When Al2Rh2Ni3Ag (P-4m2) is calculated with GGA-PBEsol (remark: doubtful: the cell and its end members may not have kept one structure), the energy of mixing from Al4Ni3Ag and Rh4Ni3Ag in the P-4m2 structure is -214.3 meV/atom.